Relaxed structures from a DFT study of these cases:
- cleavage on the (0001) plane of AlN (P63mc); wurtzite structure
- the (0001) surface of AlN (P63mc); wurtzite structure

They can include metastable forms, forms that only their symmetry keeps from distorting, and reference structures, such as a clean host or a free molecule. Many lattices were held, and may come from another functional. Learned potentials proposed many of the starting structures, and made any amorphous part.

A slab (8 Al and 8 N atoms), relaxed in r2SCAN with the first 4 atoms held:
16
Lattice="3.1049 0 0 1.5524 2.6889 0 0 0 30.5" pbc="T T F"
N 1.552 0.896 13.713
Al 3.105 1.793 14.302
N 3.105 1.793 16.201
Al 1.552 0.896 16.79
N 3.105 1.793 6.515
Al 1.552 0.896 6.846
N 1.552 0.896 8.821
Al 3.105 1.793 9.315
N 3.105 1.793 11.25
Al 1.552 0.896 11.789
N 1.552 0.896 18.715
Al 3.105 1.793 19.256
N 3.105 1.793 21.184
Al 1.552 0.896 21.728
N 1.552 0.896 23.671
Al 3.105 1.793 24.247

A slab (8 Al and 8 N atoms, net moment 1.2 μB), relaxed in r2SCAN with the first 4 atoms held:
16
Lattice="3.1049 0 0 1.5524 2.6889 0 0 0 30.5" pbc="T T F"
N 1.552 0.896 13.713
Al 3.105 1.793 14.302
N 3.105 1.793 16.201
Al 1.552 0.896 16.79
N 3.108 1.799 6.456
Al 1.555 0.902 6.839
N 1.554 0.901 8.784
Al 3.106 1.797 9.324
N 3.105 1.796 11.245
Al 1.553 0.899 11.796
N 1.549 0.893 18.708
Al 3.101 1.79 19.26
N 3.103 1.789 21.181
Al 1.551 0.893 21.734
N 1.551 0.89 23.662
Al 3.103 1.787 24.247

A slab (32 Al and 32 N atoms, net moment 0.5 μB), relaxed in r2SCAN with the first 16 atoms held:
64
Lattice="6.2097 0 0 3.1049 5.3778 0 0 0 30.5" pbc="T T F"
N 1.552 0.896 13.713
N 4.657 0.896 13.713
N 3.105 3.585 13.713
N 6.21 3.585 13.713
Al 3.105 1.793 14.302
Al 6.21 1.793 14.302
Al 4.657 4.481 14.302
Al 7.762 4.481 14.302
N 3.105 1.793 16.201
N 6.21 1.793 16.201
N 4.657 4.481 16.201
N 7.762 4.481 16.201
Al 1.552 0.896 16.79
Al 4.657 0.896 16.79
Al 3.105 3.585 16.79
Al 6.21 3.585 16.79
N 3.105 1.793 6.453
N 6.21 1.793 6.453
N 4.657 4.481 6.453
N 7.762 4.481 6.453
Al 1.552 0.896 6.838
Al 4.657 0.896 6.838
Al 3.105 3.585 6.838
Al 6.21 3.585 6.838
N 1.552 0.896 8.783
N 4.657 0.896 8.783
N 3.105 3.585 8.783
N 6.21 3.585 8.783
Al 3.105 1.793 9.323
Al 6.21 1.793 9.323
Al 4.657 4.481 9.323
Al 7.762 4.481 9.323
N 3.105 1.793 11.245
N 6.21 1.793 11.245
N 4.657 4.481 11.245
N 7.762 4.481 11.245
Al 1.552 0.896 11.796
Al 4.657 0.896 11.796
Al 3.105 3.585 11.796
Al 6.21 3.585 11.796
N 1.552 0.896 18.708
N 4.657 0.896 18.708
N 3.105 3.585 18.708
N 6.21 3.585 18.708
Al 3.105 1.793 19.261
Al 6.21 1.793 19.261
Al 4.657 4.481 19.261
Al 7.762 4.481 19.261
N 3.105 1.793 21.182
N 6.21 1.793 21.182
N 4.657 4.481 21.182
N 7.762 4.481 21.182
Al 1.552 0.896 21.735
Al 4.657 0.896 21.735
Al 3.105 3.585 21.735
Al 6.21 3.585 21.735
N 1.552 0.896 23.664
N 4.657 0.896 23.664
N 3.105 3.585 23.664
N 6.21 3.585 23.664
Al 3.105 1.793 24.247
Al 6.21 1.793 24.247
Al 4.657 4.481 24.247
Al 7.762 4.481 24.247

A slab (32 Al and 32 N atoms), relaxed in r2SCAN with the first 20 atoms held:
64
Lattice="6.2097 0 0 3.1049 5.3778 0 0 0 32.4" pbc="T T F"
N 3.105 1.792 13.713
N 6.21 1.792 13.713
N 4.657 4.481 13.713
N 7.762 4.481 13.713
Al 1.553 0.896 14.302
Al 4.657 0.896 14.302
Al 3.105 3.585 14.302
Al 6.21 3.585 14.302
N 1.553 0.896 16.201
N 4.657 0.896 16.201
N 3.105 3.585 16.201
N 6.21 3.585 16.201
Al 3.105 1.792 16.79
Al 6.21 1.792 16.79
Al 4.657 4.481 16.79
Al 7.762 4.481 16.79
N 3.105 1.792 18.688
N 6.21 1.792 18.688
N 4.657 4.481 18.688
N 7.762 4.481 18.688
N 1.536 0.909 6.373
N 4.68 0.909 6.373
N 6.213 3.564 6.373
Al 6.213 1.794 6.814
Al 3.108 1.566 6.879
Al 4.858 4.597 6.879
Al 7.568 4.597 6.879
N 3.108 1.819 8.751
N 6.213 1.794 8.784
N 4.638 4.47 8.751
N 7.787 4.47 8.751
Al 1.532 0.911 9.313
Al 4.684 0.911 9.313
Al 6.212 3.559 9.313
Al 3.108 3.586 9.354
N 1.56 0.894 11.223
N 4.654 0.894 11.223
N 3.107 3.586 11.24
N 6.211 3.592 11.223
Al 3.106 1.789 11.815
Al 6.211 1.793 11.801
Al 4.663 4.484 11.815
Al 7.76 4.484 11.815
Al 1.552 0.879 19.278
Al 4.657 0.896 19.265
Al 3.12 3.593 19.278
Al 6.195 3.593 19.278
N 1.551 0.863 21.178
N 4.656 0.895 21.167
N 3.132 3.6 21.178
N 6.18 3.6 21.178
Al 3.079 1.806 21.701
Al 6.233 1.806 21.701
Al 7.761 4.452 21.701
Al 4.656 4.48 21.948
N 3.123 1.779 23.564
N 6.188 1.78 23.564
N 7.76 4.503 23.564
Al 4.655 0.895 23.728
N 4.655 4.48 24.043
Al 1.55 1.112 24.413
Al 2.915 3.475 24.413
Al 6.395 3.475 24.413
N 7.76 2.687 25.486

A slab (32 Al and 32 N atoms, net moment 0.6 μB), relaxed in r2SCAN with the first 20 atoms held:
64
Lattice="6.2097 0 0 3.1049 5.3778 0 0 0 32.4" pbc="T T F"
N 3.105 1.792 13.713
N 6.21 1.792 13.713
N 4.657 4.481 13.713
N 7.762 4.481 13.713
Al 1.553 0.896 14.302
Al 4.657 0.896 14.302
Al 3.105 3.585 14.302
Al 6.21 3.585 14.302
N 1.553 0.896 16.201
N 4.657 0.896 16.201
N 3.105 3.585 16.201
N 6.21 3.585 16.201
Al 3.105 1.792 16.79
Al 6.21 1.792 16.79
Al 4.657 4.481 16.79
Al 7.762 4.481 16.79
N 3.105 1.792 18.688
N 6.21 1.792 18.688
N 4.657 4.481 18.688
N 7.762 4.481 18.688
N 1.533 0.907 6.378
N 4.676 0.907 6.378
N 6.209 3.563 6.378
Al 6.209 1.792 6.816
Al 3.105 1.57 6.88
Al 4.849 4.592 6.88
Al 7.57 4.592 6.88
N 3.105 1.817 8.756
N 6.21 1.792 8.79
N 4.635 4.469 8.756
N 7.784 4.469 8.756
Al 1.53 0.909 9.311
Al 4.68 0.909 9.311
Al 6.21 3.559 9.311
Al 3.105 3.585 9.355
N 1.558 0.893 11.226
N 4.652 0.893 11.226
N 3.105 3.585 11.245
N 6.21 3.591 11.226
Al 3.105 1.788 11.812
Al 6.21 1.792 11.797
Al 4.661 4.484 11.812
Al 7.758 4.484 11.812
Al 1.553 0.879 19.271
Al 4.657 0.896 19.259
Al 3.12 3.593 19.271
Al 6.195 3.593 19.271
N 1.553 0.864 21.174
N 4.658 0.896 21.168
N 3.133 3.601 21.174
N 6.182 3.601 21.174
Al 3.08 1.807 21.694
Al 6.236 1.807 21.694
Al 7.763 4.452 21.694
Al 4.658 4.481 21.935
N 3.124 1.782 23.56
N 6.192 1.782 23.56
N 7.763 4.503 23.56
Al 4.658 0.896 23.713
N 4.658 4.482 24.038
Al 1.553 1.108 24.404
Al 2.922 3.479 24.403
Al 6.394 3.479 24.404
N 1.553 2.689 25.478

A slab (32 Al and 32 N atoms), relaxed in r2SCAN with the first 16 atoms held:
64
Lattice="6.2097 0 0 3.1049 5.3778 0 0 0 30.5" pbc="T T F"
N 1.552 0.896 13.713
N 4.657 0.896 13.713
N 3.105 3.585 13.713
N 6.21 3.585 13.713
Al 3.105 1.793 14.302
Al 6.21 1.793 14.302
Al 4.657 4.482 14.302
Al 7.762 4.482 14.302
N 3.105 1.793 16.201
N 6.21 1.793 16.201
N 4.657 4.482 16.201
N 7.762 4.482 16.201
Al 1.552 0.896 16.79
Al 4.657 0.896 16.79
Al 3.105 3.585 16.79
Al 6.21 3.585 16.79
N 3.1 1.79 6.519
N 6.205 1.79 6.519
N 4.652 4.479 6.519
N 7.757 4.479 6.519
Al 1.547 0.893 6.849
Al 4.652 0.893 6.849
Al 3.1 3.582 6.849
Al 6.205 3.582 6.849
N 1.548 0.894 8.825
N 4.653 0.894 8.825
N 3.101 3.583 8.825
N 6.206 3.583 8.825
Al 3.101 1.79 9.315
Al 6.206 1.79 9.315
Al 4.653 4.479 9.315
Al 7.758 4.479 9.315
N 3.102 1.791 11.252
N 6.207 1.791 11.252
N 4.655 4.48 11.252
N 7.76 4.48 11.253
Al 1.55 0.895 11.786
Al 4.655 0.895 11.786
Al 3.103 3.584 11.786
Al 6.207 3.584 11.786
N 1.556 0.898 18.725
N 4.659 0.898 18.725
N 3.107 3.586 18.725
N 6.212 3.587 18.698
Al 3.107 1.794 19.26
Al 6.212 1.806 19.252
Al 4.67 4.477 19.252
Al 7.754 4.477 19.252
N 3.109 1.795 21.215
N 6.214 1.815 21.175
N 4.679 4.474 21.175
N 7.75 4.474 21.175
Al 1.53 0.884 21.692
Al 4.688 0.884 21.691
Al 3.109 3.619 21.691
Al 6.214 3.588 21.822
N 1.552 0.896 23.611
N 4.669 0.896 23.61
N 3.11 3.595 23.61
Al 3.11 1.796 23.796
N 6.215 3.589 23.822
Al 6.215 1.714 24.342
Al 4.592 4.526 24.342
Al 7.838 4.525 24.34

A slab (32 Al and 32 N atoms, net moment 3 μB), relaxed in r2SCAN with the first 16 atoms held:
64
Lattice="6.2097 0 0 3.1049 5.3778 0 0 0 30.5" pbc="T T F"
N 1.552 0.896 13.713
N 4.657 0.896 13.713
N 3.105 3.585 13.713
N 6.21 3.585 13.713
Al 3.105 1.793 14.302
Al 6.21 1.793 14.302
Al 4.657 4.482 14.302
Al 7.762 4.482 14.302
N 3.105 1.793 16.201
N 6.21 1.793 16.201
N 4.657 4.482 16.201
N 7.762 4.482 16.201
Al 1.552 0.896 16.79
Al 4.657 0.896 16.79
Al 3.105 3.585 16.79
Al 6.21 3.585 16.79
N 6.199 1.787 6.407
N 4.647 4.475 6.407
N 3.09 1.784 6.509
N 7.747 4.473 6.51
Al 1.495 0.863 6.816
Al 6.152 3.552 6.818
Al 4.691 0.916 6.859
Al 3.139 3.605 6.859
N 1.558 0.9 8.784
N 4.647 0.89 8.794
N 3.094 3.579 8.794
N 6.215 3.588 8.784
Al 3.095 1.787 9.338
Al 6.215 1.795 9.303
Al 4.662 4.485 9.303
Al 7.752 4.476 9.338
N 6.207 1.791 11.239
N 4.655 4.48 11.239
N 3.104 1.792 11.254
N 7.761 4.481 11.254
Al 1.549 0.894 11.79
Al 4.658 0.897 11.795
Al 3.105 3.586 11.795
Al 6.206 3.583 11.79
N 1.557 0.899 18.721
N 4.659 0.896 18.716
N 3.106 3.586 18.716
N 6.212 3.587 18.695
Al 3.111 1.796 19.265
Al 6.21 1.804 19.255
Al 4.667 4.476 19.255
Al 7.755 4.477 19.26
N 3.118 1.8 21.212
N 6.211 1.81 21.17
N 4.673 4.474 21.17
N 7.749 4.474 21.182
Al 1.537 0.888 21.679
Al 4.689 0.882 21.715
Al 3.108 3.62 21.715
Al 6.207 3.584 21.821
N 1.559 0.9 23.579
N 4.669 0.889 23.643
N 3.105 3.599 23.643
Al 3.11 1.796 23.834
N 6.193 3.576 23.794
Al 6.236 1.714 24.333
Al 4.603 4.543 24.333
Al 7.798 4.502 24.378

A slab (32 Al and 32 N atoms, net moment 2.1 μB), relaxed in r2SCAN with the first 16 atoms held:
64
Lattice="6.2097 0 0 3.1049 5.3778 0 0 0 30.5" pbc="T T F"
N 1.552 0.896 13.713
N 4.657 0.896 13.713
N 3.105 3.585 13.713
N 6.21 3.585 13.713
Al 3.105 1.793 14.302
Al 6.21 1.793 14.302
Al 4.657 4.482 14.302
Al 7.762 4.482 14.302
N 3.105 1.793 16.201
N 6.21 1.793 16.201
N 4.657 4.482 16.201
N 7.762 4.482 16.201
Al 1.552 0.896 16.79
Al 4.657 0.896 16.79
Al 3.105 3.585 16.79
Al 6.21 3.585 16.79
N 6.203 1.789 6.407
N 4.65 4.477 6.407
N 3.093 1.786 6.511
N 7.751 4.475 6.511
Al 1.498 0.865 6.817
Al 6.155 3.554 6.817
Al 4.695 0.918 6.86
Al 3.143 3.607 6.86
N 1.561 0.901 8.784
N 4.65 0.892 8.795
N 3.097 3.581 8.795
N 6.219 3.59 8.784
Al 3.098 1.789 9.338
Al 6.218 1.797 9.302
Al 4.665 4.486 9.302
Al 7.755 4.478 9.338
N 6.209 1.792 11.239
N 4.657 4.481 11.239
N 3.106 1.793 11.255
N 7.763 4.482 11.255
Al 1.55 0.895 11.79
Al 4.66 0.898 11.794
Al 3.107 3.587 11.794
Al 6.208 3.584 11.79
N 1.555 0.898 18.721
N 4.656 0.896 18.717
N 3.104 3.584 18.717
N 6.209 3.585 18.697
Al 3.108 1.795 19.267
Al 6.208 1.802 19.255
Al 4.664 4.475 19.255
Al 7.753 4.476 19.259
N 3.112 1.797 21.217
N 6.207 1.806 21.171
N 4.668 4.473 21.171
N 7.747 4.473 21.179
Al 1.531 0.884 21.688
Al 4.684 0.879 21.716
Al 3.104 3.617 21.716
Al 6.205 3.582 21.811
N 1.55 0.895 23.594
N 4.665 0.886 23.644
N 3.1 3.597 23.644
Al 3.105 1.793 23.843
N 6.193 3.576 23.775
Al 6.225 1.725 24.331
Al 4.607 4.528 24.331
Al 7.789 4.497 24.374

A slab (32 Al and 32 N atoms), relaxed in r2SCAN with the first 20 atoms held:
64
Lattice="6.2097 0 0 3.1049 5.3778 0 0 0 32.4" pbc="T T F"
Al 3.105 1.793 13.713
Al 6.21 1.793 13.713
Al 4.657 4.481 13.713
Al 7.762 4.481 13.713
N 3.105 1.793 15.612
N 6.21 1.793 15.612
N 4.657 4.481 15.612
N 7.762 4.481 15.612
Al 1.552 0.896 16.201
Al 4.657 0.896 16.201
Al 3.105 3.585 16.201
Al 6.21 3.585 16.201
N 1.552 0.896 18.099
N 4.657 0.896 18.099
N 3.105 3.585 18.099
N 6.21 3.585 18.099
Al 3.105 1.793 18.688
Al 6.21 1.793 18.688
Al 4.657 4.481 18.688
Al 7.762 4.481 18.688
Al 3.105 0 7.229
N 1.661 0.834 8.057
N 4.549 0.834 8.057
N 6.21 3.71 8.057
N 3.105 3.585 8.248
Al 6.21 1.792 8.463
Al 3.105 1.901 8.807
Al 4.564 4.427 8.807
Al 7.856 4.427 8.807
N 6.21 1.793 10.462
N 3.105 1.787 10.667
N 4.662 4.484 10.667
N 7.757 4.484 10.667
Al 1.539 0.904 11.207
Al 4.671 0.904 11.207
Al 3.105 3.585 11.247
Al 6.21 3.57 11.207
N 1.543 0.902 13.1
N 4.667 0.902 13.1
N 3.105 3.585 13.127
N 6.209 3.574 13.1
N 3.119 1.801 20.583
N 6.196 1.801 20.583
N 4.658 4.465 20.583
N 7.762 4.481 20.561
Al 1.553 0.896 21.057
Al 4.657 0.856 21.231
Al 3.07 3.605 21.231
Al 6.245 3.605 21.231
N 1.553 0.896 22.913
N 4.658 0.922 23.102
N 3.128 3.572 23.102
N 6.187 3.572 23.102
Al 3.09 1.784 23.38
Al 6.226 1.783 23.38
Al 4.657 4.499 23.38
Al 4.658 0.781 25.177
Al 3.007 3.642 25.178
Al 6.31 3.642 25.177
N 3.092 1.785 25.33
N 6.223 1.785 25.33
N 4.658 4.496 25.33
Al 1.552 0.896 25.604
N 7.763 4.481 25.789
